First-principles data

monoclinic HfZrO4 [Pc, no. 7], Ge substitutional on Hf, polar orthorhombic phase, Hf and Zr in alternate (001) planes, charge -1, spin 1/2, about C1 symmetry, nucleus: O with 2 Zr at 2.12 to 2.19 Å, 1 Hf at 2.20 Å and 1 Ge at 2.31 Å, 2.31 Å from the atom with the most spin
functional: HSE06
remark: this charge is never the stable one
¹⁷O HFC principal value Aii (lowest in magnitude): -63.7 MHz
principal component of A(¹⁷O) with the second-largest magnitude: -63.7 MHz
oxygen-17 hyperfine interaction tensor eigenvalue farthest from zero: -103 MHz
core correction A1c to the ¹⁷O Fermi-contact hyperfine coupling: 9.94 MHz

alpha-Al2O3 [R-3c], N on O's site next to interstitial H, charge -1, spin 1/2, about C1 symmetry, nucleus: O with 4 Al at 1.87 to 1.98 Å and 1 H at 2.04 Å, 2.04 Å from the atom with the most spin, mean of 2 alike
functional: HSE06
remark: this charge is never the stable one
¹⁷O HFC principal value Aii (lowest in magnitude): -29.9 MHz
principal component of A(¹⁷O) with the second-largest magnitude: -30.0 MHz
oxygen-17 hyperfine interaction tensor eigenvalue farthest from zero: -57.4 MHz
core correction A1c to the ¹⁷O Fermi-contact hyperfine coupling: 6.70 MHz

zircon-type HfSiO4, Si vacancy, charge +1, spin 3/2, about Cs symmetry, nucleus: O with 1 Si at 1.63 Å and 2 Hf at 2.15 to 2.31 Å, 2.19 Å from the atom with the most spin
functional: HSE06
remark: this charge is never the stable one; a lower, rearranged state exists; the state is in doubt; the ground state is unsure
¹⁷O HFC principal value Aii (lowest in magnitude): -22.3 MHz
principal component of A(¹⁷O) with the second-largest magnitude: -22.4 MHz
oxygen-17 hyperfine interaction tensor eigenvalue farthest from zero: -39.0 MHz
core correction A1c to the ¹⁷O Fermi-contact hyperfine coupling: 4.17 MHz

α-quartz SiO2 [P3_221, no. 154], P–H defect pair (P_Si–H_i), charge +1, spin 1/2, about C1 symmetry, nucleus: O with 2 Si at 1.61 to 1.63 Å, 2.85 Å from the atom with the most spin
functional: HSE06
remark: this charge is never the stable one
¹⁷O HFC principal value Aii (lowest in magnitude): -3.12 MHz
principal component of A(¹⁷O) with the second-largest magnitude: -3.19 MHz
oxygen-17 hyperfine interaction tensor eigenvalue farthest from zero: -9.30 MHz
core correction A1c to the ¹⁷O Fermi-contact hyperfine coupling: 1.29 MHz

monoclinic HfO2 [P21/c], Mo on Hf's site, charge +1, spin 1/2, about C1 symmetry, nucleus: O with 1 Mo at 1.93 Å and 2 Hf at 2.13 to 2.21 Å, 1.93 Å from the atom with the most spin
functional: HSE06
¹⁷O HFC principal value Aii (lowest in magnitude): 6.01 MHz
principal component of A(¹⁷O) with the second-largest magnitude: 8.39 MHz
oxygen-17 hyperfine interaction tensor eigenvalue farthest from zero: -13.6 MHz
core correction A1c to the ¹⁷O Fermi-contact hyperfine coupling: 2.63 MHz

ZnO, oxygen–zinc divacancy (V_O–V_Zn), charge +1, spin 1/2, about C1 symmetry, nucleus: O with 3 Zn at 1.89 to 1.90 Å, 3.5 Å from the atom with the most spin
functional: HSE06
¹⁷O HFC principal value Aii (lowest in magnitude): -0.01 MHz
principal component of A(¹⁷O) with the second-largest magnitude: -0.02 MHz
oxygen-17 hyperfine interaction tensor eigenvalue farthest from zero: -10.4 MHz
core correction A1c to the ¹⁷O Fermi-contact hyperfine coupling: 2.89 MHz

InGaZnO4 [P2/m], Mn on Ga's site, Ga and Zn ordered in rows, charge 0, spin 2, about Cs symmetry, nucleus: O with 2 Zn at 1.96 Å, 1 Mn at 1.97 Å and 1 Ga at 2.08 Å, 1.97 Å from the atom with the most spin
functional: HSE06
¹⁷O HFC principal value Aii (lowest in magnitude): -6.35 MHz
principal component of A(¹⁷O) with the second-largest magnitude: -8.86 MHz
oxygen-17 hyperfine interaction tensor eigenvalue farthest from zero: -9.68 MHz
core correction A1c to the ¹⁷O Fermi-contact hyperfine coupling: 1.72 MHz

orthorhombic Si2N2O [Cmc2_1, no. 36], O–vacancy defect pair (O_N–V_Si), charge -2, spin 1/2, about C1 symmetry, nucleus: O with 2 Si at 1.62 Å, part of the defect, 3.04 Å from the atom with the most spin
functional: HSE06
¹⁷O HFC principal value Aii (lowest in magnitude): 1.53 MHz
principal component of A(¹⁷O) with the second-largest magnitude: 2.16 MHz
oxygen-17 hyperfine interaction tensor eigenvalue farthest from zero: 2.34 MHz
core correction A1c to the ¹⁷O Fermi-contact hyperfine coupling: 0.01 MHz

MgO [Fm-3m], vacancy of Mg next to a vacancy of O, charge +1, spin 1/2, about C4v symmetry, nucleus: O with 5 Mg at 2.02 to 2.06 Å, 3.07 Å from the atom with the most spin, mean of 4 alike
functional: HSE06
¹⁷O HFC principal value Aii (lowest in magnitude): 1.59 MHz
principal component of A(¹⁷O) with the second-largest magnitude: 1.61 MHz
oxygen-17 hyperfine interaction tensor eigenvalue farthest from zero: -10.6 MHz
core correction A1c to the ¹⁷O Fermi-contact hyperfine coupling: 3.22 MHz

beta-Ga2O3, Si–O defect pair (Si_Ga–O_i), charge 0, spin 1/2, on the Ga site with 4 O at a mean 1.84 Å, about C1 symmetry, nucleus: O with 1 Si at 1.76 Å, 2 Ga at 1.92 to 2.02 Å and 1 O at 2.01 Å, 2.01 Å from the atom with the most spin
functional: HSE06
remark: this charge is never the stable one
¹⁷O HFC principal value Aii (lowest in magnitude): -14.0 MHz
principal component of A(¹⁷O) with the second-largest magnitude: -14.2 MHz
oxygen-17 hyperfine interaction tensor eigenvalue farthest from zero: -147 MHz
core correction A1c to the ¹⁷O Fermi-contact hyperfine coupling: 37.7 MHz

bixbyite In2O3 [Ia-3], vacancy of In next to interstitial H, charge -1, spin 1/2, on the In site with 6 O at a mean 2.19 Å, about C1 symmetry, nucleus: O with 4 In at 2.17 to 2.26 Å, 2.67 Å from the atom with the most spin
functional: HSE06
remark: this charge is never the stable one
¹⁷O HFC principal value Aii (lowest in magnitude): -0.08 MHz
principal component of A(¹⁷O) with the second-largest magnitude: -0.50 MHz
oxygen-17 hyperfine interaction tensor eigenvalue farthest from zero: -33.7 MHz
core correction A1c to the ¹⁷O Fermi-contact hyperfine coupling: 9.36 MHz

baddeleyite (ZrO2), native Zr interstitial, charge -1, spin 1/2, about C1 symmetry, nucleus: O with 4 Zr at 2.14 to 2.26 Å, 2.15 Å from the atom with the most spin
functional: HSE06
¹⁷O HFC principal value Aii (lowest in magnitude): -2.72 MHz
principal component of A(¹⁷O) with the second-largest magnitude: -3.68 MHz
oxygen-17 hyperfine interaction tensor eigenvalue farthest from zero: -10.2 MHz
core correction A1c to the ¹⁷O Fermi-contact hyperfine coupling: 1.07 MHz